According to PBE, monoclinic Si8C7Ge in Pm, No. 6 has a density of states within about 0.4 eV of the Fermi level of 0.083 states/eV per atom. At the rSCAN level, a neutral As vacancy in rhombohedral AlBAsSb in R3m, No. 160 (supercell size: 28 atoms) shows a density of states within about 0.4 eV of the Fermi level of 0.151 states/eV per atom.